* C₁₁H₁₃ClN₂O₅S (space group P1̄): r2SCAN+rVV10 energy separation between the two highest valence bands 0.13 eV
* Cu₂SrS₂ (space group Fddd): r2SCAN energy separation between the two highest valence bands 0.17 eV
* Li2BeGeSe4 (space group I-4): r2SCAN energy separation between the two highest valence bands 0.18 eV
* PbSrBr₂F₂ (space group P4mm): r2SCAN energy separation between the two highest valence bands 0.24 eV
* PdKCsTe₂ (space group Imm2): r2SCAN+rVV10 energy separation between the two highest valence bands 0.26 eV
* Hg₃TeO₆ (space group Ia3̄): r2SCAN energy separation between the two highest valence bands 0.00 eV
* C₁₂H₁₈N₄O (space group P1̄): r2SCAN+rVV10 energy separation between the two highest valence bands 0.00 eV
* BeK₃H₅ (space group I4/mcm): r2SCAN energy separation between the two highest valence bands 0.64 eV
* CaSe₂O₅ (space group Pbca): r2SCAN energy separation between the two highest valence bands 0.00 eV
* C11H12O4 (space group Cc): r2SCAN+rVV10 energy separation between the two highest valence bands 0.00 eV
* Ba₄Si₃Br₂ (space group P2₁/c): r2SCAN+rVV10 energy separation between the two highest valence bands 0.00 eV
* RbInIBr (space group P4/mmm): r2SCAN+rVV10 energy separation between the two highest valence bands 1.96 eV
* Na3PaSe4 (space group Cmmm): r2SCAN+rVV10 energy separation between the two highest valence bands 0.14 eV
* C₁₀H₁₆O₄ (space group P2₁): r2SCAN+rVV10 energy separation between the two highest valence bands 0.00 eV
* C₁₄H₁₆N₂O₂S₄ (space group P2₁/c): r2SCAN+rVV10 energy separation between the two highest valence bands 0.00 eV
* Cs2SnI5Cl (space group I4mm): r2SCAN+rVV10 energy separation between the two highest valence bands 0.03 eV
* UPb₂K₂Se₆ (space group C2/m): r2SCAN+rVV10 energy separation between the two highest valence bands 0.33 eV
* ScInO3 (space group R-3): r2SCAN energy separation between the two highest valence bands 0.00 eV
* Li4Ba3Si2N6 (space group C2/m): r2SCAN energy separation between the two highest valence bands 0.01 eV
* IrSi3As2 (space group P1): r2SCAN energy separation between the two highest valence bands 0.40 eV
* C₈H₁₄Br₂N₂O₂ (space group P2₁/c): r2SCAN+rVV10 energy separation between the two highest valence bands 0.00 eV
* K4Al3Si3O12Cl (space group P-43n): r2SCAN energy separation between the two highest valence bands 0.00 eV
* ZnCdMg₃₀O₃₂ (space group P4/mmm): r2SCAN energy separation between the two highest valence bands 0.42 eV
* Al₂Se₄O₁₁ (space group Pc): r2SCAN energy separation between the two highest valence bands 0.00 eV
* NaSnP (space group P63mc): r2SCAN+rVV10 energy separation between the two highest valence bands 0.59 eV
* CCl₄-III: r2SCAN+rVV10 energy separation between the two highest valence bands 0.00 eV
* YErCBr₂ (space group P3m1): r2SCAN+rVV10 energy separation between the two highest valence bands 0.00 eV
* Mg(ClO3)2·6H2O (space group P21/c): r2SCAN+rVV10 energy separation between the two highest valence bands 0.00 eV
* VCu₃Ba₂S₆ (space group C2/c): r2SCAN energy separation between the two highest valence bands 0.04 eV
* (XeF2)(N2O4) (space group P-1): r2SCAN+rVV10 energy separation between the two highest valence bands 0.85 eV
* C₁₇H₁₁IN₆ (space group Cc): r2SCAN+rVV10 energy separation between the two highest valence bands 0.00 eV
* orthorhombic CaCl₂ (space group Pnnm): r2SCAN+rVV10 energy separation between the two highest valence bands 0.00 eV